First-principles data

bilayer of WSSe (Se-W-S from the bottom) on WSSe (S-W-Se from the bottom) sliding from AbA BcB to AbA CaC stacking, stacking listed bottom to top, anions in uppercase
functional: r2SCAN+rVV10
remark: not checked against measurements
sliding barrier per area: 1.397 meV/Å²
peak interlayer shear stress: 376 MPa
2D elastic constant C11 of one layer: 145.4 N/m
2D elastic constant C12 of one layer: 30.0 N/m